compound	symmetry	case	functional	result	experimental value
GePtO4	I41md	-	TM	theoretical band gap 1.0 eV	-
Nb₃CrC₃	No. 160	biaxial ε∥ = +0.75%, (0001) plane	PBEsol	volume 11 Å³ per atom	-
perovskite YGaO₃	-	-	MACE-MPA-0+D3(BJ) (machine-learned potential)	shear modulus (Hill average) 86.34 GPa; Young's modulus (Hill average) 224.7 GPa; Poisson's ratio (Hill average) 0.301; longitudinal speed of sound in a polycrystal 7.028 km/s; transverse speed of sound in a polycrystal 3.749 km/s; elastic Debye temperature 557.8 K	-
Ca3In2O6	I4/mmm	-	MACE-MPA-0+D3(BJ) (machine-learned potential)	volume 15 Å³ per atom	-
In₂SnTe	No. 122	-	PBEsol	elastic constant C44 20.58 GPa; Poisson's ratio (Hill average) 0.310; longitudinal speed of sound in a polycrystal 3.202 km/s; transverse speed of sound in a polycrystal 1.680 km/s; elastic Debye temperature 169.6 K	-
PtAu3Pd3Al	C2/c	-	EAM (force field)	bulk modulus 153 GPa	-
In₄AlAs₂Sb₃	No. 44	-	B1WC	theoretical band gap 0.4 eV	-
In₂Al₂PAs₃	No. 65	at 2 gigapascals	r2SCAN	lattice constant a 7.706 Å; lattice constant b 10.77 Å; lattice constant c 3.818 Å; density 5.652 g/cm³; mean distance to the nearest neighbour 2.676 Å; shortest distance from In to its first shell of neighbours 2.655 Å	-
TaRuCoAl	No. 47	lattice parameters set to TaRuCoCu values	PBEsol	net magnetic moment 0.0 μB per atom	-
CaNbB₄	No. 191	-	PBEsol	lattice constant a 3.097 Å; lattice constant c 7.414 Å; density 4.751 g/cm³; mean distance to the nearest neighbour 2.052 Å	-
SnGe₂SiO₈	No. 65	uniaxial strain ∥ [010]: +1.6%	HSE06@PBE	theoretical smallest direct gap 3.692 eV	-
FeB (iron monoboride)	No. 62	spins antiparallel between neighbouring (010) planes	LDA (VWN)	net magnetic moment 0.0 μB per atom	FeB (Pnma): saturation moment per atom 0.56 μB (extrapolated to 0 K)